[r2SCAN+rVV10] (1 0 1) CuAuInGaSe₄ surface (No. 82): surface energy = 0.40 J/m2